r2SCAN+rVV10 predicts that rhombohedral La2Se3 (R-3c) has an energy above the ground-state hull of 110 meV atom⁻¹, an E_coh of 5.56 eV atom⁻¹ and a D_calc of 5.15 g cm⁻³. In the lab, La2Se3 (I-43d) shows a cohesive energy of 5.11 eV per atom (heats of formation) and a density of 6.32 g/cm³.